Calculations on the Co2CuAl3(1 1 0) surface (P4/mmm) (6.0 Å film) with DFT (PBEsol) yield an electron work function of 4.79 eV.
Calculations on a (010)-oriented film of IrCo (about 8 Å thick ({0001} on the underlying hexagonal axes)) with DFT (r2SCAN) (remark: doubtful) yield an electron work function of 5.20 eV.
With r2SCAN+SOC, we obtain for the (100) surface of CaTi2Ir2 (I4/mmm) (4.2 Å film) an electron work function of 3.26 eV.
With hybrid DFT (HSE06), we obtain for a (001) film of Zr3Sn (about 10 Å thick) an electron work function of 4.11 eV.
With hybrid DFT (HSE06), we obtain for a nanosheet of FeNiSe4 (C2/m) (1 layer) an electron work function of 5.09 eV.
With DFT (LDA), we obtain for the TiMo2Ga2(1 0 1) surface (P4/mbm) (9.1 Å film) (remark: doubtful: the cells may differ in a second way, such as a distortion that only some of them made, so their differences needn't come from the stated change) an electron work function of 4.21 eV.
Calculations on the Rh5Al(1 1 0) surface (P4/mmm) (7.7 Å film) with DFT (r2SCAN) yield an electron work function of 5.04 eV.
Calculations on the Pt8In(0 0 1) surface (I4/mmm) (5.9 Å film) with mBEEF yield an electron work function of 5.66 eV.
With DFT (PBEsol), we obtain for the (100) surface of VPd (Pnma) (4.6 Å film) an electron work function of 4.70 eV.
With DFT (PBEsol), we obtain for the (110) surface of Pt8Pd (I4/mmm) (11.7 Å film) an electron work function of 5.79 eV.
Calculations on the Sc5BiTe4(0 1 0) surface (Immm) (11.7 Å film) with DFT (r2SCAN) yield an electron work function of 3.51 eV.
With hybrid DFT (HSE06), we obtain for the Sc5GeTe4(1 1 0) surface (I4/m) (12.9 Å film) an electron work function of 3.16 eV.
With vdW-DF2, we obtain for the (010) surface of NbCo6Al5 (Cmmm) (18.3 Å film) (remark: doubtful) an electron work function of 4.72 eV.
Calculations on the W2MoGe2Si4(1 1 0) surface (I4mm) (6.9 Å film) with DFT (PBEsol) yield an electron work function of 4.38 eV.
With BEEF-vdW, we obtain for the Ti2C(1 0 0) surface (Pnma) (9.9 Å film) an electron work function of 2.93 eV.
With BEEF-vdW, we obtain for the TaWN2(1 1 0) surface (Cmc2_1) (12.2 Å film) an electron work function of 4.22 eV.
Calculations on the HfZr4Ag(1 1 0) surface (P4/mmm) (8.8 Å film) with DFT (r2SCAN) yield an electron work function of 3.83 eV.
Calculations on the V5Mo(1 0 0) surface (Cmmm) (6.3 Å film) with DFT (PBEsol) yield an electron work function of 4.86 eV.
Calculations on the ErPd2Sn(1 1 0) surface (Fm-3m) (7.1 Å film) with DFT (PBEsol) yield an electron work function of 3.64 eV.
Calculations on the SrMg5In6(0 1 0) surface (Cmmm) (14.2 Å film) with DFT (r2SCAN) yield an electron work function of 3.83 eV.
Calculations on the La2RhSn4(1 1 0) surface (Amm2) (6.5 Å film) with r2SCAN+rVV10 yield an electron work function of 3.80 eV.
Calculations on the CaScSe2(1 1 0) surface (P4/mmm) (11.2 Å film) with optPBE-vdW yield an electron work function of 2.83 eV.
With hybrid DFT (HSE06), we obtain for the (10-10) surface of MgVN2 (R-3m) (4.2 Å film) an electron work function of 4.11 eV.
With hybrid DFT (HSE06), we obtain for a (110)-oriented film of Zr2TiCu (about 11 Å thick, with Mn for the outermost Cu) an electron work function of 3.58 eV.